DFT results

Crystal & Space group & Theory & Density [g/cm³] & ⟨d$_{NN}$⟩ [Å] & Lattice parameter a [Å] & Lattice parameter b [Å] & Cell parameter along the c axis [Å] & Average distance from Hg to its 4 nearest neighbors [Å] \\
\hline
Ag$_4$CdHgBr$_8$ & #38 & HSE06 hybrid DFT & 4.787 & 2.665 & 8.897 & 8.890 & 12.14 & 2.656 \\